Calculated properties

PET-OMat-S (machine-learned potential) run on intermetallic Nb6NiPt (Pm-3) finished: bulk modulus = 185 GPa
PET-OMAD-S (machine-learned potential) run on YCs2BiSeS3 (Pm) finished: bulk modulus = 39 GPa
DFT (r2SCAN) run on intermetallic BaRh2Sn (R-3m), uniaxial strain ∥ [0001]: +1.5%, transverse dimensions constant finished: lowest optical phonon at the zone centre (negative if imaginary) = 52.93 cm⁻¹
r2SCAN+D3(BJ) run on BaMgS2O8 (R-3) finished: hole mass (harmonic mean over directions) = 2.867 m_e
hybrid DFT (HSE06) run on MoSiGe (P3212), at 3 GPa finished: theoretical smallest direct gap = 0.983 eV
PET-OMAD-S (machine-learned potential) run on KAgTe (potassium silver telluride) (P4/nmm) finished: shear modulus (Hill average) = 13.41 GPa, Young's modulus (Hill average) = 34.09 GPa, elastic constant C11 = 50.62 GPa, elastic constant C12 = 8.86 GPa, elastic constant C13 = 16.85 GPa, elastic constant C33 = 37.20 GPa
DFT (PBEsol) run on Al4PAs2Sb (I-4) finished: transverse speed of sound in a polycrystal = 3.230 km/s, elastic Debye temperature = 373.0 K
PET-MAD-S 1.6 (machine-learned potential) run on ZrGeO4 (I4_1/amd), (001) in-plane biaxial strain of -0.5% finished: energy relative to the unstrained cell = 0.654 meV/atom, mean in-plane stress, positive in tension = -1.794 GPa
MS0 run on intermetallic NbAgCo3Ni (R3m), (0001) in-plane biaxial strain of +0.75% finished: magnetic moment = 0.54 μB/atom
DFT (PBEsol) run on intermetallic VCu3 (Pm-3m), using the VIr3 cell parameters (remark: without LO-TO splitting) finished: highest zone-center phonon = 209 cm-1
hybrid DFT (HSE06) run on VP4 (vanadium phosphide) (C2/c), (100) in-plane biaxial strain of -0.8% finished: volume = 15.2 Å³/atom
r2SCANh run on SrCa2I6 (strontium calcium iodide) (P-6) (remark: doubtful: it includes the strain energy of another functional's geometry) finished: energy of mixing from SrI2 and CaI2 in the P-62m structure = -1.922 meV/atom